Computed values

formula & symmetry & case & method & calculated smallest direct gap [eV] \\
\hline
Mg3SSe2(001) surface & Immm, No. 71 & 11.4 Å thick film & HSE06 & 2.183 \\
potassium barium antimonide KBaSb & P63/mmc, No. 194 & (11-20)-oriented surface, 8.9 Å thick film & r2SCAN & 0.497 \\
sodium aluminum selenide NaAlSe2 & I-42d, No. 122 & (110)-oriented surface, 7.0 Å thick film & GW (G0W0 from r2SCAN) & 5.123 \\
Lu2CAt2 & P-3m1, No. 164 & 2D form, thickness of 2 layers & r2SCAN+D3(BJ) & 1.293 \\